Formula	Space group	System	Functional	Remark	Surface energy [J/m²]
Ta5Si3N	P63/mcm	(21-31) surface	DFT-r2SCAN	-	2.35
SiC6P2H18Cl4 (102) surface	P21/c	-	r2SCAN+rVV10	-	0.14
MgCl6	P-1	(02-1) surface	r2SCAN+rVV10	-	0.18
Bi3Te2Se (0001) surface	P-3m1	-	r2SCAN+rVV10	-	0.15
UPd5Al2 (114) surface	I4/mmm	-	DFT-r2SCAN	-	1.47
BaZnIn (102) surface	Pnma	-	DFT-r2SCAN	-	0.59
LiBaSb (10-13) surface	P63/mmc	-	DFT-r2SCAN	perhaps lowered by a distortion	0.61
AgZn2BO4	I-42m	(114) surface	r2SCAN+rVV10	-	1.29
Ag3Au7 (310) surface	C2/m	-	DFT-r2SCAN	-	0.98
Sc2GeN (21-30) surface	P63/mmc	-	DFT-r2SCAN	-	1.52
diarsenic pentoxide (As2O5)	P212121	(010) surface	DFT-r2SCAN	-	0.71
Ag2CdS2	P21/c	(10-1) surface	r2SCAN+rVV10	perhaps lowered by a distortion	0.52